[hybrid DFT (HSE06)] IGZO (InGaZnO4) in P2/m, V_O–V_O center, with its cations ordered, in its lowest form at each charge (remark: not checked against measurements): lowest eigenvalue of the elastic dipole tensor in charge state 0 (positive for lattice expansion) = -16.3 eV, intermediate principal elastic dipole component, charge 0 (sign convention: positive = expansive) = -15.1 eV, highest principal component of the elastic dipole tensor, P_max (charge state 0, positive for expansion of the host) = -7.3 eV
[rev-vdW-DF2] CC(O)CHC(CF3)O adsorbed on the Ru (0001) facet: d_min(C–Ru), adsorbate C to surface Ru = 1.99 Å, d_min(O–Ru), adsorbate O to surface Ru = 2.15 Å, longest intra-adsorbate C-C bond length = 1.53 Å, maximum C-O bond length within the adsorbate = 1.37 Å, maximum C-F bond length within the adsorbate = 1.36 Å
[optB88-vdW//rev-vdW-DF2] acetylacetonate adlayer on the Co/Si-terminated CoSi(100) slab, 1.56 nm² cell, acac: acetylacetonate (remark: not checked against measurements): coverage-dependent average formation energy per adsorbate, θ = 5.1 nm⁻², relative to CH4, H2O and H2 in the gas phase = 4.85 eV
[transition-state theory on ωB97M(2)//PBE0-D3(BJ)] gas-phase reaction Ge(NEtMe)4 → Ge(NHMe)(NEtMe)3 + C2H4 (remark: not checked against measurements): log10[k∞(200 °C)/s⁻¹] = -16.8, log10[k∞(300 °C)/s⁻¹] = -11.5, log10[k∞(400 °C)/s⁻¹] = -7.7
[RPBE//r²SCAN+rVV10] initially bare Si(100), with buckled dimers (p(2×2)), after adsorbing 3.4 Cl per nm², reaction 1/2 Cl2(g) → Cl(surface), 1.18 nm² cell (remark: r2SCAN+rVV10 missed its lab check on metals): mean energy of reaction for building up this coverage from zero = -2.36 eV, mean reaction energy between 1.7 nm⁻² and this coverage = -2.34 eV
[DFT (r2SCAN)] amorphous In-Ga-Zn-O (In:Ga:Zn = 2:1:2), O atom (bonded to 1 In, 2 Ga and 1 Zn; to 1 In and 2 Ga without the defect; 2.48 Å from the defect) at interstitial H (charge -1; as H on metal; nearest metals Ga at 1.6 Å, Ga at 2.1 Å, Zn at 2.9 Å, Ga at 3.2 Å and Ga at 3.2 Å) (remark: not checked against measurements; a learned potential made the glass; usually not the lowest form at this charge; without the cell's charged background, about 0.2 eV higher per unit of positive charge; with the core hole its sign may differ): initial-state contribution to the O 1s binding energy shift from the average over O atoms in the defect-free film = 0.31 eV, change in the atom's initial-state O 1s binding energy on introducing the defect = 0.02 eV
[rev-vdW-DF2//r²SCAN+rVV10] Si3N4 (amorphous, 4.3 F and 4.3 NH per nm² of surface), reaction F* + BuSH → SBu* + HF (BuSH = butanethiol), 1.16 nm² cell (remark: not checked against measurements; its edge-sharing tetrahedra may be unusually reactive; one patch of a glass that a learned potential made; the slab has a lower form): energy change of reaction from isolated reactants to adsorbed products = 0.30 eV, reaction energy including product desorption, relative to the separated reactants = 0.70 eV, product desorption energy = 0.40 eV
[r²SCAN on r²SCAN+rVV10 geometries] a free-standing (111) film of 5 cation layers cut from monoclinic (P21/c) Hf0.5Zr0.5O2, Hf and Zr in alternate planes, with 4 × (O replaced by 2 F) on each face per 49 Å² cell (remark: not checked against measurements): surface energy (mean of both faces, relative to the crystal and free HF and H2O at 0 K) = -0.9 J/m2, energy with respect to the bulk monoclinic (P21/c) phase and isolated HF and H2O molecules at 0 K = -276.0 meV per cation, ΔE_rxn per O exchanged for 2 F (clean-slab reference, HF consumed, H2O formed, negative if favored) = -1.768 eV, magnitude of the vacuum-level offset between the two faces = 0.20 eV
[binary-encounter-Bethe (BEB) theory on Hartree-Fock orbitals with an ωB97M-V threshold] gaseous ReI, name: rhenium monoiodide (remark: not checked against measurements; Hartree-Fock's electronic state may differ from DFT's; a ground state's spin is unsure): maximum total electron-impact ionization cross section = 11.0 Å², electron energy at the peak of the ionisation cross section = 54 eV
[r²SCAN-D4/SMD//B3LYP-D4 with no outer waters] aqueous conversion of [CeCl2(H2O)6]²⁺ (square antiprismatic, singlet) to [CeCl2(H2O)7]²⁺ (tricapped trigonal prismatic, singlet), balanced by liquid water (remark: not checked against measurements): standard Gibbs energy change at 25 °C = 7.4 kJ mol⁻¹
[DFT (r2SCAN)] bcc W symmetric tilt Σ9 (114)/[1-10] GB with H solute, substituting on the most compressed W site, one solute atom per 0.85 nm² (remark: this method missed its lab check; the solute relaxes over 1 Å off that site): segregation energy from interstitial solution in bulk tungsten (negative when the solute is bound) = 0.92 eV
[optB88-vdW//rev-vdW-DF2] NiCp2 adsorbed on Ni/Si-terminated NiSi(111) precovered with 2.6 H per nm², 1.54 nm² cell (remark: the same calculation in rev-vdW-DF2 missed its lab check on clean surfaces): binding energy to the surface (negative if bound) = -1.55 eV, shift in adsorption energy vs. the clean surface (positive if weaker) = 0.35 eV
[DFT (r2SCAN)] In2O3 in the amorphous state, O atom (neighbours In at 2.08 Å (which has 5 O), In at 2.15 Å (6 O), In at 2.15 Å (6 O); 3.3 Å from the defect) at an O vacancy holding one H (charge +1; as H on metal; the missing O was bonded to 3 In; nearest metals In at 2.3 Å, In at 2.7 Å, In at 2.8 Å, In at 2.8 Å and In at 3.6 Å) (remark: such values missed their lab check; a learned potential made the glass): ¹⁷O quadrupole coupling constant (C_Q) = 5.56 MHz, η (EFG) = 0.34
[hybrid DFT (HSE06)] alpha-alumina, Be diffusing interstitially, path: the lowest for long-range travel, charge +2 (remark: not checked against measurements): lowest eigenvalue of the saddle-point elastic dipole tensor relative to the orientation-averaged ground state (positive for lattice expansion) = -5.7 eV, middle principal value of the elastic dipole difference between the transition state and the orientational average of the ground state, positive for expansion = 7.9 eV, highest principal value of the activation elastic dipole tensor (saddle point minus orientation-averaged ground state, positive for expansion) = 19.4 eV
[rev-vdW-DF2//r²SCAN+rVV10] BH3 adsorbed on the amorphous SiO2 surface carrying 4.1 OH per square nanometre, coverage 0.69 per nm², intact (remark: the same calculation in r2SCAN+rVV10 missed its lab check; one small patch, and a learned potential made the glass; counts from the monomer, though the vapour can be largely dimers; the surface is metastable, as it has a lower form; at best metastable, as a reacted form is lower in r2SCAN+rVV10): ΔE_ads (negative means binding) = -0.94 eV
[r²SCAN ΔSCF on r²SCAN+rVV10 geometries] clean GaAs(110) surface, N atom (bonded to 2 C and Si, and to Ga of the surface) of intact adsorbed SiMe3(NMe2), coverage 0.74 per nm² (remark: its lab check passed, but had no case like this): nitrogen 1s ionisation energy referred to the adsorbate-free surface's vacuum level after calibration against a single measured line = 404.43 eV
[a mean-field microkinetic model on rev-vdW-DF2 (worse than guessing on published processes)] thermal ALD of Ni2Si on Ni-terminated δ-Ni2Si(100) (axes b < a < c) from Ni(EtCp)2, then SiH2Cl2, doses: 10 Pa for 2 s then 100 Pa for 10 s, with 5 s purges (remark: this model missed its lab check; growth from the precursor alone may be false; the model has no sink for the precursor's carbon, so any that stays limits growth; some by-products' volatility is assumed; unlimited, CVD-like growth from an endless supply of gas, off the film's composition, with solid C favoured): net Ni GPC at 200 °C = 0.25 atoms/nm², net Si GPC at 200 °C = 0.47 atoms/nm²
[r²SCAN+rVV10] amorphous HfO2 with 6.7 OH per nm², dimethylbis(methylcyclopentadienyl)hafnium adsorbed on a full inhibitor layer of aniline (bound by aniline + OH* → C6H6N* + H2O; 4.2 per nm²), 1.19 nm² cell (remark: crowded by its periodic images; one patch of a glass that a learned potential made): shortest distance from the molecule's H to an inhibitor's C = 2.51 Å, height of the precursor Hf atom above the topmost heavy atom of the undisturbed layer = 1.8 Å, total Bader charge of the adsorbed molecule = -0.01 e
[r²SCAN+rVV10//rev-vdW-DF2] CO2* → CO* + O* step on an Mo(110) surface pre-dosed with 10.7 CO per nm², 1.12 nm² cell (remark: the same calculation in rev-vdW-DF2 missed its lab check on clean surfaces' barriers; the saddle is mainly another motion than the bond's breaking; the top lies below the separated reactants or products): forward barrier Ea,fwd, referenced to the adsorbed reactant = -0.01 eV, reverse Ea relative to isolated adsorbed products = 1.36 eV
[optB88-vdW//rev-vdW-DF2] layer of adsorbed NH2 on Si-terminated hexagonal MoSi2(10-11), 1.07 nm² cell (remark: not checked against measurements; the surface itself rearranges): E_form per adsorbate (mean, 7.5 nm⁻², reference states NH3(g), H2(g)) = -0.86 eV, E_form per adsorbate (mean, 9.4 nm⁻², reference states NH3(g), H2(g)) = -0.79 eV, E_form per adsorbate (mean, 11.2 nm⁻², reference states NH3(g), H2(g)) = -0.74 eV, E_form per adsorbate (mean, 12.2 nm⁻², reference states NH3(g), H2(g)) = -0.69 eV, E_form per adsorbate (mean, 13.1 nm⁻², reference states NH3(g), H2(g)) = -0.58 eV
[DFT-PBEsol] YRh3B2 in P6/mmm, r2SCAN structure: average Fermi velocity = 5.96 ×10⁵ m/s
[r²SCAN+rVV10] aluminum-doped ZrO2, antipolar orthorhombic phase (Pbca), 6.25% of cation sites doped, 1.56% of oxygen sites vacant as compensation, clamped to the polar phase's (001) plane at +1% biaxial strain, in its own lowest orientation, one quasi-random Zr30Al2O63 cell: effective coordination number around Al = 4.8, mean bond length around Al = 1.912 Å, effective coordination number around Zr = 6.7, mean bond length around Zr = 2.150 Å, effective coordination number around O = 3.3, mean bond length around O = 2.130 Å
[DFT-PBEsol] CoAl in Pm-3m, free-standing 2.99 nm thick (110) film, 15 atomic layers, 300 K, current along [001], by projection on atomic spheres: relative contribution of atomic layer 1 from the top (aluminum and cobalt) to the ballistic conductance = 13.3 %, relative contribution of atomic layer 2 from the top (aluminum and cobalt) to the ballistic conductance = 7.0 %, relative contribution of atomic layer 3 from the top (aluminum and cobalt) to the ballistic conductance = 5.5 %, relative contribution of atomic layer 4 from the top (aluminum and cobalt) to the ballistic conductance = 5.0 %, relative contribution of atomic layer 5 from the top (aluminum and cobalt) to the ballistic conductance = 5.4 %, relative contribution of atomic layer 6 from the top (aluminum and cobalt) to the ballistic conductance = 5.4 %
[RPBE//rev-vdW-DF2] splitting of adsorbed CH into adsorbed carbon and adsorbed H on Si-terminated CoSi2(111) (remark: not checked against measurements; the surface itself rearranges): reaction energy at infinite separation of the adsorbed species = 0.62 eV
[hybrid DFT (HSE06)] an O vacancy with 2 Al in place of 2 Hf beside it near the interface of amorphous HfO2 on amorphous In2O3, 0.0 Å into the amorphous HfO2 from interface 1 (remark: one site in one model; a metastable level; the defect moves or rebonds away from this site; a nearby site is lower; a lower state of another sort isn't counted; this method missed its lab check): (+1/0) charge transition level above the VBM of amorphous In2O3 = 1.31 eV
[r²SCAN-D4//PBE0-D3(BJ)] the gas-phase reaction Ru(EtCp)Et(CO)2 + NH3 → Ru(EtCp)(NH2)(CO)2 + C2H6 (remark: not checked against measurements; the barrier from the reactants' complex may be much higher): single-step enthalpy of the transition state relative to separated reactants at 298 K = 204.8 kJ mol⁻¹
[ωB97M-V/SMD//B3LYP-D4] H3O⁺-promoted hydrolysis of the Si–Cl bond of SiCl2(OH)-Cl in aqueous acid, 3 further explicit waters, etchant at 1 mol/L, associative path (remark: this method missed its lab check; probably too high, as the hydronium must stay beside the bond): electronic complexation energy (reactant complex minus separated reactants) = -26.5 kJ mol⁻¹, electronic energy of the first transition state (Si-O bond formation) relative to the separated reactants = 0.4 kJ mol⁻¹, relative electronic energy of the first intermediate (adduct, separated reactants = 0) = -16.1 kJ mol⁻¹, TS2 electronic energy (H transfer, vs. free reactants) = -3.1 kJ mol⁻¹, electronic energy ΔE of intermediate 2 (adduct) referenced to the free reactants = -17.6 kJ mol⁻¹, electronic energy of the silicon–chlorine bond cleavage transition state (TS3) referenced to the infinitely separated reactants = -12.8 kJ mol⁻¹
[HSE06 on r²SCAN geometries] amorphous In-Ga-Zn oxide (In:Ga:Zn = 4:2:3), Zn atom (bonded to 4 O; 3.03 Å from the defect) at an O vacancy holding one H (charge +1; as H on metal; the missing O was bonded to 1 In, 1 Ga and 1 Zn; nearest metals Ga at 1.9 Å, Zn at 2.3 Å, In at 2.6 Å, Zn at 3.0 Å and In at 3.5 Å) (remark: such values missed their lab check; a learned potential made the glass): QCC C_Q for Zn-67 = 51.6 MHz
[RPBE//rev-vdW-DF2] Ir(Me-amd)(CO) adsorbed on Ir(111), Me-amd: N,N'-dimethylacetamidinate (remark: the same calculation in rev-vdW-DF2 missed its lab check): formation energy E_f with respect to solid iridium and gaseous CH4, NH3, H2O and H2 = 7.42 eV
[detailed balance with unit sticking on optB88-vdW//rev-vdW-DF2] SiHI3 adsorbed on Si-terminated ZrSi2(021) (axes c < a < b) (remark: the same calculation in rev-vdW-DF2 missed its lab check on binding energies; some starts fell apart, so it may be short-lived): log₁₀ of the desorption rate coefficient in s⁻¹ at 200 °C = 8.7, log₁₀ of the desorption rate coefficient in s⁻¹ at 300 °C = 10.1, log₁₀ of the desorption rate coefficient in s⁻¹ at 400 °C = 11.0
[scalar-relativistic r²SCAN] As + Re system (two neutral atoms in free space), lowest electronic state found, relative to the separate atoms (remark: not checked against measurements; lacks spin-orbit coupling, which matters here): energy relative to the separated atoms at R = 1 Å = 188.5 eV, energy relative to the separated atoms at R = 1.1 Å = 119.0 eV, energy relative to the separated atoms at R = 1.2 Å = 76.18 eV, energy relative to the separated atoms at R = 1.3 Å = 48.21 eV, energy relative to the separated atoms at R = 1.4 Å = 29.87 eV, energy relative to the separated atoms at R = 1.5 Å = 17.19 eV
[DFT (r2SCAN)] amorphous In-Ga-Zn oxide (In:Ga:Zn = 4:1:1), O atom (of a hydroxyl; neighbours Zn at 2.04 Å (which has 4 O), In at 2.15 Å (6 O), In at 2.18 Å (6 O); H at 1.023 Å; 1.02 Å from the defect) at interstitial H (charge -1; as a hydroxyl; nearest metals In at 2.4 Å, Zn at 2.6 Å, In at 2.8 Å, In at 2.8 Å and In at 3.1 Å) (remark: such values missed their lab check; a learned potential made the glass; metals trap two of the electrons, and in HSE06 such forms are almost never as stable as charge +1; includes a lasting rearrangement of the glass): ¹⁷O quadrupole coupling constant (C_Q) = -3.66 MHz, η (EFG) = 0.49